Calculated properties

According to transition-state theory on optB88-vdW//r2SCAN+rVV10 (no better than guessing on published processes), the initial uptake of (cyclopentadienyl)tris(dimethylamido)hafnium with no inhibitor on bare Cu(111) versus hydroxylated rutile SnO2(110), with 4.7 terminal OH and 4.7 bridging OH per nm² (precursor at 10 Pa) (remark: r2SCAN+rVV10 missed its lab check on sticking probabilities; first steps on ideal surfaces, not a film's selectivity; this approach missed its lab check on selectivity; uptake on Cu(111) may be too high; uptake on SnO2 may be too high) has a log10 of the uptake rate ratio of Cu(111) to SnO2 at 150 °C of -0.1, a log10 of the uptake rate ratio of Cu(111) to SnO2 at 250 °C of -0.8 and a log10 of the uptake rate ratio of Cu(111) to SnO2 at 350 °C of -1.6.